Computed values

Compound & System & Method & Remark & Areal density of contacts from the film's O to the electrode's Ru [per nm²] & Shortest length of contacts from the film's O to the electrode's Ru [Å] & Mean length of contacts from the film's O to the electrode's Ru [Å] & Areal density of contacts from the film's W to the electrode's Ru [per nm²] & Shortest length of contacts from the film's W to the electrode's Ru [Å] & Mean length of contacts from the film's W to the electrode's Ru [Å] \\
\hline
shorted metal-ferroelectric-metal structure of Pca2_1 Hf$_{0.5}$Zr$_{0.5}$O$_2$(111) with Ru(0001) as top and bottom electrodes & 6 cation planes thick, ordered alloy, hcp Ru strained to fit the film, abrupt single-domain model, polarization counted from cubic fluorite, with W in place of all the outermost cations and 1 O added for each outermost cation at its top interface, polarized toward the top interface, at the interface that the polarization points toward & r²SCAN+rVV10 & not checked against measurements; the film became distorted at an interface; the film reconstructed here & 11.0 & 1.91 & 2.09 & 6.6 & 3.62 & 3.66 \\